Simulation summary

KAsH (space group C2/m) | r2SCAN meta-GGA | E_f: -0.4 eV per atom
tetragonal Ge3MnRh4Y2 (space group P-4m2, tetragonal) | r2SCAN meta-GGA | E_f: -0.9 eV per atom
trigonal BIn2NTi4 (space group P-3m1, trigonal) | r2SCAN meta-GGA | E_f: -0.8 eV per atom
trigonal BiNi2Te3 (space group P-3m1, trigonal) | r2SCAN+rVV10 | E_f: -0.2 eV per atom
tetragonal PPdS4Tl (space group I4/mcm, tetragonal) | r2SCAN+rVV10 | E_f: -0.4 eV per atom
monoclinic O5PuSrZn (space group C2/c, monoclinic) | r2SCAN meta-GGA | E_f: -2.6 eV per atom
monoclinic CsLiPaTe4 (space group P21/m, monoclinic) | r2SCAN+rVV10 | E_f: -1.0 eV per atom
MgHf5Ru6 (space group Immm) | r2SCAN meta-GGA | E_f: -0.8 eV per atom
ScNi2Ag (space group P4/mmm) | r2SCAN meta-GGA | E_f: -0.2 eV per atom
monoclinic Ba2CeCu2Se5 (space group C2/m, monoclinic) | r2SCAN+rVV10 | E_f: -1.6 eV per atom
tetragonal AlSiZr4 (space group P4/mcc, tetragonal) | r2SCAN meta-GGA | E_f: -0.6 eV per atom
Rb2MnGeCl6 (space group Fm-3m) | r2SCAN+U+rVV10 | E_f: -1.7 eV per atom